First-principles data

Calculations on Suzuki-type MnNa$_{6}$Cl$_{8}$ with r2SCAN+U yield a m$_{e}$* (DOS) of 13 m_0, an effective density of states in the conduction band at 300 K of 1.1e+21 per cm³, an energy of the next same-spin conduction band above the lowest conduction band of 0.00 eV, a m$_{h}$* of 4.4 m_0, a valence band DOS mass of 4.6 m_0 and an effective density of states at the valence band edge at 300 K of 2.5e+20 per cm³.
With r2SCAN, we obtain for Al$_{2}$ZnCu$_{5}$ (I4/mmm, No. 139) a bare Drude plasma energy of 8.26 eV, a smallest principal Drude plasma energy ħω_p of 8.19 eV, a ħω of the lowest plasmon of 15.45 eV, a quasi-static Q$_{LSPR}$ (−ε$_{1}$/ε$_{2}$) at 633 nm of 1.1, a solar-weighted absorptance of an optically thick sample of 26 % and a visible transmittance T$_{vis}$ at a film thickness of 10 nm of 37 %.
With HSE06, we obtain for MnNa$_{2}$P$_{2}$O$_{7}$ (P$\bar{1}$, No. 2) a computed minimum direct band gap of 5.31 eV.
With r2SCAN, we obtain for In$_{3}$Ca$_{2}$Si$_{2}$ (C2/m, No. 12) an average Bader charge of Ca of 1.34 e, an average Bader charge of In of -0.20 e and an average Bader charge of Si of -1.04 e.
With r2SCAN, we obtain for Pd$_{2}$IrPa (P4/mmm, No. 123) a Re(ε) at 633 nm of 21 and an imaginary part of the dielectric function at 633 nm of 25.
Calculations on alpha-Sb$_{5}$O$_{7}$I with r2SCAN+rVV10 yield a NN Sb–O separation of 1.95 Å and a NN O–I separation of 3.59 Å.
Calculations on RbCs$_{4}$I$_{5}$ (Immm, No. 71) with r2SCAN+rVV10 shifted to the HSE06 gap yield a direct absorption onset at α = 1 μm⁻¹ of 4.97 eV, a computed excess of the optical onset over the energy gap of 0.02 eV, a direct absorption onset at α = 10 μm⁻¹ of 5.43 eV, an α$_{dir}$(589 nm) of 0.00 per μm and a photovoltaic efficiency limit of a 0.5 μm film from direct optical transitions of 0.0 %.
With r2SCAN, we obtain for Pd$_{4}$YGe$_{12}$ (Im$\bar{3}$, No. 204) a bare Drude plasma energy of 3.49 eV, a ħω of the lowest plasmon of 16.91 eV, a solar-weighted absorptance of an optically thick sample of 35 %, a visible transmittance T$_{vis}$ at a film thickness of 10 nm of 15 % and a ⟨ε$_{2}$^inter⟩ (800–2500 nm) of 53.
Calculations on Ti2NiRh5 (Pbam) with r2SCAN (remark: metallic, and in good metals electrons carry most of the heat) yield a B/G ratio of 1.90, a speed of sound (longitudinal) of 6.39 km s⁻¹, a transverse elastic wave velocity v$_{t}$ of 3.55 km s⁻¹, an average acoustic velocity of 3.96 km s⁻¹, a Debye temperature T$_{D}$ of 494 K and a minimal lattice thermal conductivity (k$_{min}$) of 1.3 W/(m K).
With r2SCAN, we obtain for Ca2ThH8 (Immm) a m$_{e}$* (DOS) of 1.7 m_0, an effective density of states in the conduction band at 300 K of 5.4e+19 per cm³, an energy separation between the two lowest conduction bands of 1.53 eV, a m$_{h}$* of 0.61 m_0, a valence band DOS mass of 1.2 m_0 and an effective density of states at the valence band edge at 300 K of 3.1e+19 per cm³.
Calculations on K3Pm2DyS6 (C2/m) with r2SCAN+rVV10 yield an average Bader charge of K of 0.80 e, an average Bader charge of Pm of 1.95 e, an average Bader charge of Dy of 1.97 e and an average Bader charge of S of -1.38 e.
With r2SCAN+rVV10 shifted to the HSE06 gap, we obtain for C14H24Si2 (C2/m) a refractive index (589 nm, nearly ⊥ bc plane) of 1.67, a refractive index n along [010] at λ = 589 nm of 1.69 and a RI at 589 nm (8° from the c axis) of 1.69.
Calculations on SnIrSr (C2/m, No. 12) with r2SCAN yield a single-crystal elastic constant C44 of 24.5 GPa, a single-crystal elastic constant C55 of 23.7 GPa, a single-crystal elastic constant C66 of 43.4 GPa, a single-crystal elastic constant C15 of 5.1 GPa, a single-crystal elastic constant C25 of 14.0 GPa and a single-crystal elastic constant C35 of -8.3 GPa.
Calculations on BiAg$_{5}$S$_{5}$ (C2/m, No. 12) with r2SCAN yield an average volume of silver atoms by Bader partitioning of 20.2 Å3, an average volume of bismuth atoms by Bader partitioning of 19.4 Å3 and an average volume of sulfur atoms by Bader partitioning of 21.7 Å3.
Calculations on C$_{11}$H$_{8}$Cl$_{4}$N$_{3}$ORe (P$\bar{1}$, No. 2) with r2SCAN+rVV10 yield a volume of 12.5 Å^3/atom.
With r2SCAN, we obtain for Ga$_{2}$Ni$_{2}$Y (I4/mmm, No. 139) an electric field gradient V$_{zz}$ at Ga of 3.20 ×10²¹ V/m², an EFG asymmetry (Ga) of 0.00, a Ga quadrupolar coupling constant C$_{Q}$ (absolute value) of 13.3 MHz and a highest NQR transition frequency for Ga of 6.63 MHz.
Calculations on VPd$_{2}$Te$_{6}$ (Pnnm, No. 58) with r2SCAN+rVV10 yield a Te 5p orbital occupancy per atom of 4.2 and an occupied Te 5p band center relative to the Fermi level of -3.22 eV.
Calculations on Co$_{4}$Si (P$\bar{1}$, No. 2) with r2SCAN yield a volume of 10.6 Å^3/atom.
With r2SCAN+SOC, we obtain for TiPbSiO$_{5}$ (C2/c, No. 15) a hole-band spin splitting of 0.00 meV, a coefficient α of the SOC-induced valence-band spin splitting of 0.00 eV Å, a spin-orbit-induced spin splitting in the conduction band of 0.00 meV and a SOC-induced spin-splitting parameter α (conduction band) of 0.00 eV Å.
With r2SCAN+U, we obtain for AgCoO2 (P63/mmc) an elastic shear modulus of 59.8 GPa, an E of 162 GPa, a Poisson's ratio ν of 0.36, a density ρ of 7.57 g/cm^3, a bulk modulus of elasticity of 185 GPa and a universal anisotropy index A^U of 6.2.
Calculations on Pd$_{2}$LaBaSb$_{2}$ (P$\bar{3}$m1, No. 164) with r2SCAN+rVV10 (remark: metallic, and in good metals electrons carry most of the heat) yield a κ$_{e}$ at 300 K (Wiedemann–Franz, r2SCAN) of 28 W/(m K), a B/G ratio of 2.45, a speed of sound (longitudinal) of 3.86 km s⁻¹, a transverse elastic wave velocity v$_{t}$ of 1.98 km s⁻¹, an average acoustic velocity of 2.22 km s⁻¹, a Debye temperature T$_{D}$ of 219 K and a minimal lattice thermal conductivity (k$_{min}$) of 0.48 W/(m K).
Calculations on In$_{3}$PdRh$_{2}$ (P$\bar{3}$m1, No. 164) with r2SCAN yield a plasma frequency of 4.60 eV, a root-mean-square Fermi velocity of 5.44 ×10⁵ m/s, a ρ$_{0}$ × λ of 14.9 ×10⁻¹⁶ Ω m², a lowest Drude plasma frequency of 4.14 eV, a maximum plasma frequency of 4.81 eV and a resistivity scaling figure of merit ρλ for the best axis of 13.2 ×10⁻¹⁶ Ω m².
Calculations on BaCaBr4 (P2/c) with r2SCAN+rVV10 yield an average Bader charge of Ba of 1.58 e, an average Bader charge of Ca of 1.57 e and an average Bader charge of Br of -0.79 e.
With r2SCAN shifted to the HSE06 gap, we obtain for Pm6TeO12 (R-3) a long-wavelength refractive index of 1.95, an electronic contribution to the dielectric constant of 3.81, a real refractive index (589 nm) of 1.99, a long-wavelength refractive-index anisotropy of 0.014, a birefringence Δn at 589 nm of 0.013 and an Abbe number V$_{d}$ of 41.